{"formula": "AgK₂Sb₃O₉", "sg": "Pn-3, no. 201", "case": "vacancy on the Ag sublattice", "xc": "r²SCAN with HSE06 band edges", "remark": "further charges may be stable", "E_ZPL (electron capture, initial charge 0) [eV]": 1.70, "dFC (electron capture, initial charge state 0) [eV]": 0.94, "mean phonon energy Eph for capture of an electron by the 0 charge state [meV]": 53, "lower bound on the Huang–Rhys factor S for electron capture in charge state 0": 17.8, "classical barrier height Eb for radiationless electron capture at defect charge 0 [eV]": 0.15, "emission peak energy for radiative electron capture in charge state 0 [eV]": 0.76}